DFT results

Calculations on nitrogen substituting for oxygen complexed with molybdenum substituting for indium (N(O)–Mo(In)) in bixbyite In₂O₃ (Ia3̄) (charge +1, spin 1/2, on the In site with 6 O at a mean 2.19 Å, about C1 symmetry, nucleus: In with 6 O at 2.12 to 2.27 Å, 3.37 Å from the atom with the most spin) with DD-PBE0 on HSE06 geometries yield a quadrupole coupling eQVzz/h of ¹¹⁵In of 110 MHz and a net spin on the atom (in its Voronoi cell) of 0.009 electrons.